compound	case	method	remark	result
hydroxylated (101) face of α-cristobalite (SiO₂) bearing 4.9 Q³ silanols per nm²	etch step (*NH)(*O)2SiF + HF(g) + HF(g) → (*NH)(*O)SiF2 + *OH + HF(g) (HF breaking the Si-O back bond, with a second HF as the proton's relay; NH in place of one of the site's O neighbours), simulation box with 1.63 nm² in-plane area	r2SCAN+rVV10	-	E_HOMO of the reacted slab (E_vac = 0, any gas product removed) -8.13 eV; lowest unoccupied energy level of the slab relative to vacuum after the reaction step and removal of any gaseous product -1.66 eV; Δμ per cell along the outward normal (final minus initial surface, any gaseous product removed) -0.19 e Å
amorphous Si₃N₄ with 4.3×10¹⁴ cm⁻² NH₂ and 4.3×10¹⁴ cm⁻² NH	inhibitor layer of benzotriazole (bound by benzotriazole + NH2* → C6H4N3* + NH3), lateral cell area 1.16 nm², 0.9 molecules per square nanometre	r2SCAN+rVV10	one patch of a glass that a learned potential made; the slab has a lower form	top of the occupied states of the slab on the absolute (vacuum) energy scale -4.61 eV; conduction-band edge of the slab with respect to the vacuum level -1.98 eV
H-covered Ge(110) with one adatom bound to each topmost Ge	etch step (*Ge)(*GeH)GeF2 + HF(g) → (*Ge)GeF3 + *GeH2 (HF breaking the Ge-Ge chain bond; once the site has reacted with 1 HF), simulation box with 1.36 nm² in-plane area	r2SCAN+rVV10	its k-points omit Γ, so the gap may be too wide	pre-reaction highest occupied energy level of the slab with respect to vacuum -5.24 eV; LUMO level of the slab before the etch step (E_vac = 0) -3.19 eV
initially unpassivated, dimerized silicon (100) in the buckled p(2×2) structure, after adsorbing 8.5 hydrogen atoms per nm²	periodic surface cell, 1.18 nm² in area	HSE06//r2SCAN+rVV10	a rebuilt layer, which a real surface needn't reach; r2SCAN+rVV10 missed its lab check on level shifts	energy of the slab's highest occupied electronic state, with the vacuum level at zero -5.48 eV; E_CBM − E_vac of the slab -3.57 eV
AlN(0001) with every outermost Al atom capped, 75% by NH₂ and 25% by NH₃	1.00 nm² of surface per supercell	r2SCAN+rVV10	one edge is a state of the slab's back; the polar slab has an unscreened field	top of the occupied states of the slab on the absolute (vacuum) energy scale -5.23 eV; conduction-band edge of the slab with respect to the vacuum level -2.35 eV
fluorinated monoclinic HfO₂(001) carrying 7.6 μ-F per nm², after 7.6 HF per nm² have adsorbed	periodic surface cell, 1.05 nm² in area	HSE06//r2SCAN+rVV10	a rebuilt layer, which a real surface needn't reach; the starting surface has a lower form	energy of the slab's highest occupied electronic state, with the vacuum level at zero -8.55 eV; E_CBM − E_vac of the slab -2.74 eV
initially bare C-type (bixbyite) In₂O₃(111) after 2-for-1 substitution of F for O at 0.6 O sites per square nanometer	periodic surface cell, 1.78 nm² in area	r2SCAN+rVV10	-	energy of the slab's highest occupied electronic state, with the vacuum level at zero -6.63 eV; E_CBM − E_vac of the slab -5.22 eV
hydroxylated monoclinic ZrO₂(1̄11) with 4.5 bridging OH nm⁻²	full inhibitor layer of trimethoxy(propyl)silane (bound by Si(nPr)(OMe)3 + H* → SiC5H13O2* + CH4O), lateral cell area 1.33 nm², 2.3 molecules per square nanometre	r2SCAN+rVV10	sensitive to the site	top of the occupied states of the slab on the absolute (vacuum) energy scale -6.00 eV; conduction-band edge of the slab with respect to the vacuum level -1.71 eV